DFT results

formula; space group; system; theory; remark; result
rock-salt NiO; -; non-spin-polarized; DFT-LDA; doubtful: it includes the strain energy of another functional's geometry; relative energy E_rel (FM-initialized state taken as zero) -16.80 meV per Ni atom
Tl5HF4; C2/m; -; r2SCAN meta-GGA; -; m_h* (harmonic average over directions) 0.415 m_e